CsCuHfSe2S (Cmcm) by HSE06 → total magnetic moment per atom 0.00 Bohr magnetons per atom